Computed values

Task: estimate the GGA-PBEsol result for the (001) facet of MnP-type IrSi (slab thickness = 6.3 Å).
Answer: surface energy 2.41 J/m²

Task: estimate the PET-OMAD-S (machine-learned potential) result for the (11-20) surface of LaY (space group R3m) (5.5 Å film).
Answer: surface energy 0.80 J/m²

Q: What does MACE-MPA-0 (machine-learned potential) give for the (110) facet of CoCuAl2 intermetallic (space group P4/mmm, tetragonal) (slab thickness = 6.1 Å)?
A: The surface energy is 1.50 J/m².

Q: What does DFT-LDA give for the (010) facet of ordered Hf0.5Ti0.5N (space group C2/m, monoclinic) (slab thickness = 9.3 Å) (remark: doubtful: it includes the strain energy of another functional's geometry)?
A: The surface energy is 3.24 J/m².

Q: What does PET-OMat-S (machine-learned potential) give for the (110) facet of chalcopyrite AgInS2 (space group I-42d, tetragonal) (slab thickness = 8.4 Å)?
A: The surface energy is 0.34 J/m².

Task: estimate the DFT-LDA result for the (001) facet of scandium indium nitride Sc2InN3 (space group Immm, orthorhombic) (slab thickness = 4.8 Å) (remark: doubtful: it includes the strain energy of another functional's geometry).
Answer: surface energy 3.34 J/m²

Q: What does GGA-PBE give for the (100) facet of ordered Ga0.2Al0.8P (space group I-4m2, tetragonal) (slab thickness = 7.8 Å)?
A: The surface energy is 0.86 J/m².

Task: estimate the GGA-PBE result for the (11-20) facet of hexagonal InN (slab thickness = 9.0 Å).
Answer: surface energy 1.26 J/m²

Q: What does GGA-PBEsol give for the (100) facet of NbW2 intermetallic (space group Fmmm, orthorhombic) (slab thickness = 4.8 Å) (remark: doubtful: it includes the strain energy of another functional's geometry)?
A: The surface energy is 3.87 J/m².

Task: estimate the r²SCAN result for the (110) facet of TiAu4 intermetallic (space group I4/m, tetragonal) (slab thickness = 13.6 Å) (remark: doubtful: it includes the strain energy of another functional's geometry).
Answer: surface energy 1.18 J/m²

In experiments on Mo (Im-3m), the mean surface energy is 2.6 J/m².
Q: What does PET-OMat-S (machine-learned potential) give for the (001) facet of bcc Mo (slab thickness = 7.8 Å)?
A: The surface energy is 3.23 J/m².

Task: estimate the PBE+D3(BJ) result for the (11-20) facet of AgAl intermetallic (space group P-6m2, hexagonal) (slab thickness = 7.4 Å) (remark: doubtful: it includes the strain energy of another functional's geometry).
Answer: surface energy 1.28 J/m²

Q: What does PET-MAD-S 1.6 (machine-learned potential) give for the (001) facet of rocksalt LaS (slab thickness = 11.6 Å)?
A: The surface energy is 0.62 J/m².

Q: What does GGA-PBE give for the (11-20) facet of SrGeTeS6 (space group P312, trigonal) (slab thickness = 9.5 Å) (remark: doubtful: the cells may differ in a second way, such as a distortion that only some of them made, so their differences needn't come from the stated change)?
A: The surface energy is -0.19 J/m².

Q: What does DFT-LDA give for the (001) facet of Li4NH (space group I41/a, tetragonal) (slab thickness = 9.8 Å)?
A: The surface energy is 1.01 J/m².

Experimentally, Si3N4 (phase not stated) has a mean surface energy of 1.8 J/m² (powder, clean, not oxidised).
Q: What does GGA-PBEsol give for the (0001) surface of beta-Si3N4 (space group P63/m) (5.8 Å film)?
A: The surface energy is 2.81 J/m².